Simulation summary

With r²SCAN + Landauer transport, we obtain for the asymmetric 35.4° grain boundary (1 -4 1)/(-11 -4 5) (Σ27) in fcc Al (remark: this method missed its lab check; a form of nearly equal energy has another resistance) a specific resistance of 0.380 fΩ m², a mean electron reflection probability (incident from the (1 -4 1) grain) of 36.1 %, a mean electron reflection probability (incident from the (-11 -4 5) grain) of 34.5 % and a Landauer conductance per area of 0.9295 ×10¹⁵ S/m².

Calculations on the fcc Cu(111) / L12 Al3Zr(111) junction (stacking from bottom to top, 16:3 coincidence cell, strain ≤ 0.5%, close-packed rows rotated by 30° from one crystal to the next) with LAK + Landauer transport (remark: the same calculation in r2SCAN missed its lab check on sharp joins of pure metals; an idealized interface) yield a specific resistance of 1.40 fΩ m², a mean electron reflection probability (incident from the lower Cu) of 64.1 %, a mean electron reflection probability (incident from the upper Al3Zr) of 48.0 % and a Landauer conductance per area of 0.3991 ×10¹⁵ S/m².

With PBEsol + Landauer transport, we obtain for the bcc Mo(001) / Al-terminated CsCl-type RuAl(001) junction (stacking listed from the bottom, up to 2.8% strain, close-packed rows aligned) (remark: the same calculation in r2SCAN missed its lab check on sharp joins of pure metals; an idealized interface) a specific resistance of 3.06 fΩ m², a mean electron reflection probability of 80.3 % and a Landauer conductance per area of 0.2626 ×10¹⁵ S/m².

Calculations on FeB-type TiSi(010) with 3.1 O/nm² at its interface with another FeB-type TiSi(010) (bottom layer named first, in-plane close-packed directions parallel) with r²SCAN + Landauer transport (remark: this method missed its lab check on sharp joins of pure metals; an idealized interface; it has moments that may be an artifact; a lower structure may exist) yield a specific resistance of 2.41 fΩ m², a mean electron reflection probability of 37.6 % and a Landauer conductance per area of 0.1560 ×10¹⁵ S/m².

Calculations on the (426̄3) twin interface in hcp Ru with r²SCAN + Landauer transport (remark: this method missed its lab check) yield a specific resistance of 0.779 fΩ m², a mean electron reflection probability of 54.8 % and a Landauer conductance per area of 0.7036 ×10¹⁵ S/m².

Calculations on the Σ25 (534)[11-2] symmetric tilt grain boundary in bcc W with LAK + Landauer transport (remark: the same calculation in r2SCAN missed its lab check) yield a specific resistance of 1.54 fΩ m², a mean electron reflection probability of 52.9 % and a Landauer conductance per area of 0.3441 ×10¹⁵ S/m².

With r²SCAN + Landauer transport, we obtain for the bcc Mo(110) / 4 atomic planes of bcc Ta(110) / CsCl-type NiAl(110) junction (bottom-up layer order, 6:6:4 surface meshes in the common cell, largest strain 2.4%, in-plane misorientation of close-packed rows 0° between layers 1 and 2 and 16° between layers 2 and 3) (remark: this method missed its lab check on sharp joins of pure metals; an idealized interface; a layer is distorted or partly rebuilt) a specific resistance of 2.42 fΩ m², a mean electron reflection probability (incident from the lower Mo) of 73.3 %, a mean electron reflection probability (incident from the upper NiAl) of 71.6 % and a Landauer conductance per area of 0.2998 ×10¹⁵ S/m².

Calculations on the 67° (1̄ 3 1̄)/(2̄ 0 1) asymmetric grain boundary in C54-TiSi₂ (with c the longest axis and a the shortest) with r²SCAN + Landauer transport (remark: this method missed its lab check on pure metals' clean boundaries; a form of nearly equal energy has another resistance) yield a specific resistance of 2.03 fΩ m², a mean electron reflection probability (incident from the (-1 3 -1) grain) of 55.1 %, a mean electron reflection probability (incident from the (-2 0 1) grain) of 58.2 % and a Landauer conductance per area of 0.2792 ×10¹⁵ S/m².

With LAK + Landauer transport, we obtain for the Σ21 (111) twist grain boundary in fcc Ir (remark: the same calculation in r2SCAN missed its lab check) a specific resistance of 0.463 fΩ m², a mean electron reflection probability of 46.2 % and a Landauer conductance per area of 0.9984 ×10¹⁵ S/m².

Calculations on the Si-terminated fluorite NiSi2(111) / 4 atomic planes of hcp Ru(0001) / Si-terminated fluorite NiSi2(111) junction (listed from the bottom up, matched at 7:13:7 surface cells, strained by up to 2.2%, each crystal's close-packed rows turned from the last one's by 5° then 5°, the two leads aligned) with LAK + Landauer transport (remark: the same calculation in r2SCAN missed its lab check on sharp joins of pure metals; an idealized interface) yield a specific resistance of 4.54 fΩ m², a mean electron reflection probability of 72.4 % and a Landauer conductance per area of 0.1596 ×10¹⁵ S/m².

With r²SCAN + Landauer transport, we obtain for the fcc Ir(111) / Mo-terminated A15 Mo3Si(001) junction (stacking from bottom to top, 15:4 coincidence cell, strain ≤ 1.1%, close-packed rows rotated by 14° from one crystal to the next) (remark: this method missed its lab check on sharp joins of pure metals; an idealized interface; may not be converged) a specific resistance of 1.45 fΩ m², a mean electron reflection probability (incident from the lower Ir) of 77.4 %, a mean electron reflection probability (incident from the upper Mo3Si) of 46.9 % and a Landauer conductance per area of 0.4292 ×10¹⁵ S/m².

With r²SCAN + Landauer transport, we obtain for the Σ67 (972)[-111] symmetric tilt grain boundary in fcc Rh (remark: this method missed its lab check; may not be converged) a specific resistance of 0.357 fΩ m², a mean electron reflection probability of 45.2 % and a Landauer conductance per area of 1.267 ×10¹⁵ S/m².

Calculations on the MoP (224̄5) twin boundary (WC type) with LAK + Landauer transport (remark: the same calculation in r2SCAN missed its lab check on pure metals' clean boundaries) yield a specific resistance of 2.00 fΩ m², a mean electron reflection probability of 58.2 % and a Landauer conductance per area of 0.2907 ×10¹⁵ S/m².

Calculations on the Σ9 (221)[1-10] symmetric tilt grain boundary in CsCl-type IrAl with PBEsol + Landauer transport (remark: the same calculation in r2SCAN missed its lab check on pure metals' clean boundaries; may not be converged) yield a specific resistance of 4.31 fΩ m², a mean electron reflection probability of 58.4 % and a Landauer conductance per area of 0.1354 ×10¹⁵ S/m².

With LAK + Landauer transport, we obtain for the asymmetric 22.6° grain boundary (13 -11 3)/(7 13 -9) (Σ13) in bcc Mo (remark: the same calculation in r2SCAN missed its lab check) a specific resistance of 0.949 fΩ m², a mean electron reflection probability (incident from the (13 -11 3) grain) of 51.5 %, a mean electron reflection probability (incident from the (7 13 -9) grain) of 52.5 % and a Landauer conductance per area of 0.5479 ×10¹⁵ S/m².

With PBEsol + Landauer transport, we obtain for the Σ3(774)/(558)[11̄0] asymmetric tilt GB in bcc Ta (remark: the same calculation in r2SCAN missed its lab check; may depend on the cell's size) a specific resistance of 0.993 fΩ m², a mean electron reflection probability of 63.6 % and a Landauer conductance per area of 0.6412 ×10¹⁵ S/m².

Calculations on the Σ11 (110) twist grain boundary in fcc Cu with PBEsol + Landauer transport (remark: the same calculation in r2SCAN missed its lab check) yield a specific resistance of 0.220 fΩ m², a mean electron reflection probability of 20.5 % and a Landauer conductance per area of 0.9333 ×10¹⁵ S/m².

With r²SCAN + Landauer transport, we obtain for the hcp Ru(0001) / 7.3 C atoms per nm² / CsCl-type NiAl(110) junction (stack given from the bottom up, 13/7 in-plane cell matching, maximum strain 1.1%, parallel close-packed rows) (remark: this method missed its lab check on sharp joins of pure metals; an idealized interface; a lower structure may exist) a specific resistance of 0.947 fΩ m², a mean electron reflection probability (incident from the lower Ru) of 65.8 %, a mean electron reflection probability (incident from the upper NiAl) of 43.8 % and a Landauer conductance per area of 0.5782 ×10¹⁵ S/m².

With r²SCAN + Landauer transport, we obtain for the Σ3 (110)/(114)[1-10] asymmetric tilt grain boundary in CsCl-type RhAl (remark: this method missed its lab check on pure metals' clean boundaries) a specific resistance of 4.26 fΩ m², a mean electron reflection probability (incident from the (110) grain) of 63.2 %, a mean electron reflection probability (incident from the (114) grain) of 66.3 % and a Landauer conductance per area of 0.1520 ×10¹⁵ S/m².

Calculations on the Ta (bcc)/Al (fcc) heterojunction with (110)/(111) interface planes (stacking from bottom to top, 5:6 coincidence cell, strain ≤ 2.3%, close-packed rows rotated by 19° from one crystal to the next) with r²SCAN + Landauer transport (remark: this method missed its lab check; an idealized interface) yield a specific resistance of 1.12 fΩ m², a mean electron reflection probability (incident from the lower Ta) of 66.2 %, a mean electron reflection probability (incident from the upper Al) of 60.5 % and a Landauer conductance per area of 0.5673 ×10¹⁵ S/m².

With r²SCAN + Landauer transport, we obtain for the Mo (bcc)/Rh (fcc) heterojunction with (110)/(111) interface planes (stacking from bottom to top, 5:6 coincidence cell, strain ≤ 2.2%, close-packed rows rotated by 19° from one crystal to the next) (remark: this method missed its lab check; an idealized interface; it has moments that may be an artifact) a specific resistance of 1.10 fΩ m², a mean electron reflection probability (incident from the lower Mo) of 49.2 %, a mean electron reflection probability (incident from the upper Rh) of 75.0 % and a Landauer conductance per area of 0.5653 ×10¹⁵ S/m².

With PBEsol + Landauer transport, we obtain for the C2/m CuAl(010) homojunction with an interfacial chlorine coverage of 7.4 atoms/nm² (bottom layer named first, in-plane close-packed directions parallel) (remark: the same calculation in r2SCAN missed its lab check on sharp joins of pure metals; an idealized interface; a lower structure may exist) a specific resistance of 18.7 fΩ m², a mean electron reflection probability of 92.2 % and a Landauer conductance per area of 0.04945 ×10¹⁵ S/m².

With PBEsol + Landauer transport, we obtain for the Σ25 (430)[001] symmetric tilt grain boundary in fluorite CoSi2 (remark: the same calculation in r2SCAN missed its lab check on pure metals' clean boundaries; a lower structure may exist; may depend on the cell's size; its magnetic state is unsure) a specific resistance of 1.40 fΩ m², a mean electron reflection probability of 53.0 % and a Landauer conductance per area of 0.3785 ×10¹⁵ S/m².

With r²SCAN + Landauer transport, we obtain for MoSi₂ (C11b) (413) twin boundary (remark: this method missed its lab check on pure metals' clean boundaries; sensitive to the cell, as the crystal has few channels; may not be converged) a specific resistance of 32.0 fΩ m², a mean electron reflection probability of 79.6 % and a Landauer conductance per area of 0.02489 ×10¹⁵ S/m².